Simulation summary

- Ge6SSe3Te2 (space group P3m1), neutral Te vacancy (site 2 of 2), 36-atom cell, from the pure elements: HSE06 hybrid DFT (remark: doubtful: it includes the strain energy of another functional's geometry) formation energy E_f 2.45 eV
- Hg3Zn2Se5 (space group Cm), point defect v_Zn× (site 1 of 2), 30-atom cell, from the pure elements: DFT-LDA (remark: doubtful: it includes the strain energy of another functional's geometry) formation energy E_f 2.90 eV
- ZrPd6Zn (space group P4/mmm), point defect O_i×, 32-atom cell, from the pure elements: r2SCAN-L (remark: doubtful: it includes the strain energy of another functional's geometry) formation energy E_f -0.80 eV
- Zr4NiSn (space group P4/mcc), point defect v_Sn×, 24-atom cell, from the pure elements: r2SCAN meta-GGA formation energy E_f 2.08 eV
- ScGa3Al2N6 (space group P-4m2), point defect v_N× (site 2 of 3), 48-atom cell, from the pure elements: r2SCAN+rVV10 formation energy E_f 5.11 eV
- Pt5Se8Te2 (space group P-3m1), point defect Se_Pt× (site 1 of 3), 45-atom cell, from the pure elements: PET-OMAD-S (machine-learned potential) (remark: doubtful: it includes the strain energy of another functional's geometry) formation energy E_f 1.46 eV
- Y8GeP3Te4 (space group R-3m), point defect Te_i×, 32-atom cell, from the pure elements: r2SCAN meta-GGA formation energy E_f 3.00 eV
- Si5C (space group P-4m2), point defect v_Si× (site 2 of 6), 48-atom cell, C-rich: r2SCAN meta-GGA (remark: doubtful) formation energy E_f 2.64 eV
- Nb3Ru (space group Fm-3m), neutral C interstitial, 32-atom cell, from the pure elements: HSE06 hybrid DFT (remark: doubtful: it includes the strain energy of another functional's geometry) formation energy E_f 0.27 eV
- Cd2HgZnSe4 (space group Amm2), point defect v_Se× (next to 2 Cd and 2 Zn), 32-atom cell, from the pure elements: MACE-MPA-0+D3(BJ) (machine-learned potential) formation energy E_f 3.04 eV
- La5AlSe8 (space group I-4), point defect v_Se× (site 2 of 2), 28-atom cell, from the pure elements: HSE06 hybrid DFT (remark: doubtful: it includes the strain energy of another functional's geometry) formation energy E_f 4.06 eV
- Na2In2SiS6 (space group Cc), point defect S_i×, 44-atom cell, from the pure elements: rev-vdW-DF2 (remark: doubtful: it includes the strain energy of another functional's geometry) formation energy E_f 0.75 eV
- La2RuPd (space group Fm-3m), point defect v_Ru×, 32-atom cell, from the pure elements: TM (remark: doubtful: it includes the strain energy of another functional's geometry) formation energy E_f 0.01 eV
- AgCuNiSn (space group R-3m), point defect v_Ni×, 32-atom cell, from the pure elements: r2SCAN meta-GGA formation energy E_f -0.11 eV
- Ag6Sn5 (space group C2/c), point defect v_Sn× (site 3 of 3), 44-atom cell, Sn-rich: PET-MAD-S 1.6 (machine-learned potential) formation energy E_f 0.86 eV
- GaAl2P3 (space group P3m1), neutral P vacancy (next to 4 Al), 24-atom cell, from the pure elements: r2SCAN+D3(BJ) (remark: doubtful: it includes the strain energy of another functional's geometry) formation energy E_f 4.62 eV